Computed values

* amorphous InGaZnO₄, O atom (bonded to 2 In, 1 Ga and 1 Zn; 2.69 Å from the defect) at an O vacancy holding one H (charge -1; as H on metal; the missing O was bonded to 2 In and 2 Zn; nearest metals In at 2.0 Å, Zn at 2.0 Å, In at 2.5 Å, Zn at 2.8 Å and Ga at 3.6 Å): DFT (r2SCAN) (remark: not checked against measurements; a learned potential made the glass; it may ionize in a larger cell; metals trap two of the electrons, and in HSE06 such forms are almost never as stable as charge +1; without the cell's charged background, about 0.2 eV higher per unit of positive charge; with the core hole its sign may differ) initial-state oxygen 1s core-electron binding energy minus its mean value in the film without defects 0.07 eV, initial-state O 1s core-level binding energy shift relative to the same atom in the defect-free structure 0.06 eV